Simulation summary

Q: What does r2SCAN give for GaAlO3 (space group No. 33)?
A: The elastic constant C44 is 95.6 GPa, the elastic constant C55 is 79.4 GPa and the elastic constant C66 is 118 GPa.

Q: What does HSE06 + SOC give for holes in Sr2ZrGeO6 (space group Fm-3m)?
A: The S at carrier concentration 1e+18 cm⁻³ and T = 300 K is 712 μV/K, the S at carrier concentration 1e+19 cm⁻³ and T = 300 K is 514 μV/K, the S at carrier concentration 1e+20 cm⁻³ and T = 300 K is 320 μV/K and the S at carrier concentration 1e+21 cm⁻³ and T = 300 K is 144 μV/K.

Q: What does r2SCAN+rVV10 give for CsSCN (space group Pnma)?
A: The Cs phonon band center is 57 cm⁻¹, the C phonon band center is 750 cm⁻¹, the N phonon band center is 518 cm⁻¹ and the S phonon band center is 205 cm⁻¹.

Task: estimate the r2SCAN+U result for Nb2VO6 (space group P42/mnm) (remark: has imaginary modes).
Answer: largest imaginary phonon frequency -68 cm⁻¹ and maximum phonon frequency 793 cm⁻¹

Q: What does r2SCAN+U give for MgFe(CO3)2 (space group No. 2)?
A: The minimum C–O interatomic distance is 1.28 Å, the minimum Mg–O interatomic distance is 2.08 Å and the minimum Fe–O interatomic distance is 2.13 Å.

Task: estimate the r2SCAN result for Cu2CdSiTeS3 (space group No. 8).
Answer: centre of the most intense infrared absorption band 454 cm⁻¹, integrated IR intensity (strongest peak) 603 km/mol, total infrared absorption intensity 2218 km/mol and maximum polar-mode LO frequency ωLO 505 cm⁻¹

Task: estimate the r2SCAN and r2SCAN+rVV10 result for MoO3 (molybdenum(VI) oxide) (space group No. 7).
Answer: refractive index for light polarized at θ = 39° from z and φ = 180° from x 2.180, n (E ∥ b) 2.404 and refractive index for light polarized at θ = 51° from z and φ = 0° from x 2.426
Experiment gives MoO3 (Pnma) a refractive index of 2.3.

Q: What does r2SCAN give for Ca3Sn2O7 (space group Cmc21)?
A: The elastic constant C11 is 241 GPa, the elastic constant C12 is 103 GPa, the elastic constant C13 is 106 GPa, the elastic constant C22 is 218 GPa, the elastic constant C23 is 105 GPa and the elastic constant C33 is 242 GPa.

Task: estimate the r2SCAN result for NiPt5 (space group Cmmm).
Answer: maximum phonon frequency 212 cm⁻¹, first moment of the normalized phonon density of states 128 cm⁻¹, Debye temperature from the mean lattice vibrational frequency 245 K, width of the largest phonon bandgap 0 cm⁻¹, zero-point energy (ZPE) 23.7 meV per atom and cv at 298 K 0.140 kJ/(kg K)

Task: estimate the r2SCAN result for Ti6O11(OH)2 (hydrogen hexatitanate) (space group No. 12).
Answer: average ħω_LO 91 meV

Task: estimate the r2SCAN + SOC result for CB electrons in CaCu2S2 (space group No. 164).
Answer: S at carrier concentration 1e+18 cm⁻³ and T = 300 K -303 μV/K, S at carrier concentration 1e+19 cm⁻³ and T = 300 K -129 μV/K and S at carrier concentration 1e+20 cm⁻³ and T = 300 K -36 μV/K

Task: estimate the r2SCAN result for Ba2Si3O8 (dibarium trisilicate) (space group No. 14) (temp. 300 K).
Answer: upper cut-off frequency enclosing 50% of the integrated spectral thermal conductivity κ(ω) 49 cm⁻¹ and upper cut-off frequency enclosing 90% of the integrated spectral thermal conductivity κ(ω) 493 cm⁻¹